First-principles data

## bare CoSi2(111), ending in a Si-Co-Si trilayer, surface Si atom (bonded to 3 Co and 2 Si, and to Cl of the adsorbate; level with the adsorbate-free surface's top heavy atom) beside reacted SiMeCl3 (split into CH3Cl2Si (on Co and Si) and Cl (on Co and Si)), coverage 0.91 per nm²
r2SCAN+rVV10 results
remark: other products may be lower
min. Si-Co bond distance: 2.23 Å
d_max(Si–Co): 2.28 Å
length of the shortest silicon–silicon bond: 2.55 Å
length of the longest silicon–silicon bond: 2.57 Å
Si–Cl bond length to the adsorbate: 2.37 Å